Simulation summary

Task: estimate the HSE06 result for Au substituting for In (AuIn) in GaInO4Zn (R3m) (modeled as ordered, uncharged defect) (remark: its small supercell probably lowers the symmetry).
Answer: d_Au–O (4 nearest O) 2.04 Å, force constant k of the Au–O stretch (4 nearest O atoms) 11.0 eV/Å², distance between Au and its 5th closest O neighbour 2.60 Å, bond-stretching force constant k between Au and its 5th closest O atom 1.2 eV/Å², distance between Au and its 6th closest O neighbour 2.63 Å and bond-stretching force constant k between Au and its 6th closest O atom 0.9 eV/Å²

Q: What does ωB97M-V//ωB97X-D3(BJ) give for gas-phase Nb(N(CH3)2)5 + CH3OH → Nb(N(CH3)2)4(CH3O) + HN(CH3)2 (remark: this method missed its lab check on transition metals' reaction enthalpies)?
A: The H(products) − H(reactants) at 298 K is -56.7 kJ mol⁻¹, the ΔG of reaction at 100 °C and 1 bar is -68.2 kJ mol⁻¹, the ΔG of reaction at 200 °C and 1 bar is -70.5 kJ mol⁻¹, the ΔG of reaction at 300 °C and 1 bar is -72.5 kJ mol⁻¹ and the ΔG of reaction at 400 °C and 1 bar is -74.4 kJ mol⁻¹.

Task: estimate the transition-state theory with Eckart tunneling on PBE0-D3(BJ)//ωB97X-D3(BJ) result for the abstraction reaction NbF5 + GeH3 → NbF4 + GeH3F in the gas phase (remark: not checked against measurements).
Answer: log10 of the high-pressure-limit rate constant (cm³ molecule⁻¹ s⁻¹) at 100 °C -15.2, log10 of the high-pressure-limit rate constant (cm³ molecule⁻¹ s⁻¹) at 200 °C -14.8, log10 of the high-pressure-limit rate constant (cm³ molecule⁻¹ s⁻¹) at 300 °C -14.5 and log10 of the high-pressure-limit rate constant (cm³ molecule⁻¹ s⁻¹) at 400 °C -14.3

Task: estimate the rev-vdW-DF2 on r²SCAN+rVV10 geometries result for the reaction Ge-Ge + HF → Ge-F + H-Ge of one molecule with one Ge-Ge bond in amorphous phase of GeSe (at one 2.5 Å bond picked for a low product, with the attacked Ge bonded to 3 Se and 1 Ge, and the leaving Ge to 4 Ge at angles of 82°, 107° and 112° to the bond) (remark: the same calculation in r2SCAN+rVV10 missed its lab check on reaction energies; a learned potential made the glass).
Answer: ΔE_rxn (vs. free molecule + empty glass, negative = favourable) 0.03 eV

Q: What does harmonic transition-state theory on optB88-vdW//rev-vdW-DF2 give for the reaction SiH3N(CH3)2* → N(CH3)2* + SiH3* on Ni-terminated δ-Ni2Si(100) (axes b < a < c) precovered with 5.7 Cl per nm² (supercell area of 1.05 nm²) (remark: the same calculation in rev-vdW-DF2 missed its lab check on clean surfaces' barriers; the layer rearranges into a higher form than its reference, and a lower one may exist; it may split as it lands; may be too fast, as any rise to the separated fragments isn't counted)?
A: The log10 k_fwd (s⁻¹) at 200 °C is 2.7, the log10 k_fwd (s⁻¹) at 300 °C is 4.2 and the log10 k_fwd (s⁻¹) at 400 °C is 5.2.

Task: estimate the HSE06-D3(BJ)//r²SCAN+rVV10 result for the reaction O-H* + Ti(NMe2)4 → O-Ti(NMe2)3* + HNMe2 (first ligand exchange) on fully Si–OH terminated 4H-SiC(0001) surface (0.98 nm² supercell) (remark: r2SCAN+rVV10 missed its lab check on barriers; on the hexagonally stacked one of this polytype's two terraces).
Answer: forward reaction barrier from the adsorbed state 0.23 eV, transition-state energy relative to the separated reactants -0.51 eV and activation energy of the reverse reaction starting from the adsorbed products 0.17 eV

Q: What does PBE0-D3(BJ) on r²SCAN+rVV10 geometries give for one He atom in amorphous phase of As2Se3 (single-cell bottleneck, center-to-nearest-atom distance 2.15 Å in the pristine glass, closest approach 2.62 Å between He and Se) (remark: not checked against measurements; a learned potential made the glass; the top is approximate, as no saddle converged)?
A: The activation energy for permeation, from the gas phase to the top of the easiest path through the glass is 0.42 eV and the migration barrier from the lowest-energy site to the highest saddle point on the most favorable path through the glass is 0.42 eV.

Task: estimate the r²SCAN+rVV10 result for the reaction Si-Si + CH3OH → Si-OCH3 + H-Si of one molecule with one Si-Si bond in amorphous Si:H at 10 at.% H concentration (cell composition H12Si108) (at one 2.47 Å bond picked for a low transition state, with the attacked Si bonded to 4 Si, and the leaving Si to 4 Si at angles of 102°, 104° and 135° to the bond, before the molecule comes) (remark: a learned potential made the glass).
Answer: atoms-in-molecules (AIM) charge on the Si undergoing attack 0.05 e and atoms-in-molecules (AIM) net charge of the leaving silicon 0.11 e